HSE06 hybrid DFT run on Mg3Pb4S3Se4 (R3m, rhombohedral), +3.38% [11-20]/[0001] shear strain finished: theoretical Eg (direct) = 1.379 eV
SOGGA run on In3AlNAs3 (R3m, rhombohedral) (remark: doubtful: it includes the strain energy of another functional's geometry) finished: enthalpy of formation = 0.05 eV/atom
DFT (PBEsol) run on Sr6TaS8 (Fm-3m, cubic) finished: electronic density of states near the Fermi level (within about 0.4 eV) = 0.419 states/eV per atom
optB86b-vdW run on ZnGaSnBi3 (Imm2, orthorhombic) finished: theoretical energy band gap = 0.00 eV
DFT (PBEsol) run on FePd7 (Fm-3m, cubic) finished: volume = 14.3 Å³ per atom
DFT-LDA run on VZrCN (R3m, rhombohedral), uniaxially strained by +0.5% along [0001] finished: electronic density of states near the Fermi level (within about 0.2 eV) = 0.455 states/eV per atom, mean carrier speed at the Fermi energy = 3.926 10⁵ m/s
r2SCAN meta-GGA run on Fe5Pt2 (C2/m, monoclinic) finished: electronic density of states near the Fermi level (within about 0.2 eV) = 0.580 states/eV per atom, DOS spin polarization near EF = -54.48 %, max. atomic spin moment ms = 2.998 μB
HSE06 hybrid DFT run on BeGePSb (Cc) finished: theoretical energy band gap = 0.77 eV
PET-OMAD-S (machine-learned potential) run on ordered KAl0.5Ga0.5Se2 (C2, monoclinic), C2 site ordering, fraction of unlike pairs = 33% finished: enthalpy of formation = -1.01 eV/atom
r2SCAN meta-GGA run on Ni4In5 (I4/mmm, tetragonal) finished: volume = 16.6 Å³ per atom
HSE06+D3 run on Zr3PtS6Se2 (P3m1, trigonal), -1.5% (0001) biaxial strain finished: volume = 22.7 Å³ per atom
GW (G0W0 from r2SCAN) run on B2SbAs (Cm, monoclinic), +3% strain along [100], no Poisson relaxation finished: theoretical Eg (direct) = 1.196 eV
MACE-MPA-0 (machine-learned potential) run on Hf2SnSiO8 (Cmm2) (remark: without LO-TO splitting) finished: ω_max(Γ) = 791 cm⁻¹
HSE06 hybrid DFT run on RhPtNiGa (F-43m, cubic), +2.25% (110) biaxial strain, out-of-plane dimension fixed finished: theoretical energy band gap = 0.00 eV
r2SCAN meta-GGA run on K3TeO3F3 (R3, rhombohedral) finished: crystallographic density Dx = 3.405 g/cc, a-axis length = 6.275 Å, mean distance between the K site and its first-shell neighbors = 2.931 Å
DFT (PBEsol) run on CaSiF6 (calcium fluorosilicate) (R-3, rhombohedral) finished: volume = 14.0 Å³ per atom
SevenNet-l3i5 (machine-learned potential) run on YScAl4 (Pmma, orthorhombic) finished: GH = 38.09 GPa, Young's modulus (Voigt–Reuss–Hill average) = 98.78 GPa, VRH Poisson's ratio = 0.297, longitudinal wave speed cL in a polycrystal = 6.170 km/s, S-wave velocity of the polycrystalline material = 3.316 km/s, Debye temperature (elastic) = 410.8 K
PBEsol+U run on Cs2CuMnI5Cl (Fmm2), spins 120° spiral finished: net magnetic moment μ = 0.00 Bohr magnetons per atom
PET-OMat-S (machine-learned potential) run on FeCoPtMn5 (Pmm2, orthorhombic) (remark: without LO-TO splitting) finished: ω_max(Γ) = 253 cm⁻¹
TASK run on ordered Ga0.2Al0.8As0.2Sb0.8 (Imm2, orthorhombic), P = 3 GPa (remark: doubtful) finished: electron effective mass m* = 0.22 m_e
DFT-LDA run on Zr3AlTe (Cmcm, orthorhombic) finished: enthalpy of formation = -0.41 eV/atom
SevenNet-0 (machine-learned potential) run on NbSi2C3 (P3m1, trigonal) finished: lowest zone-center optical phonon frequency (negative if imaginary) = 52.82 cm⁻¹
vdW-DF2 run on CuMnO2 (P-1), +2% uniaxial strain along [100], other dimensions held finished: net magnetic moment μ = 0.00 Bohr magnetons per atom
r2SCAN meta-GGA run on K2NiCl4 (I4/mmm, tetragonal) finished: enthalpy of formation = -1.72 eV/atom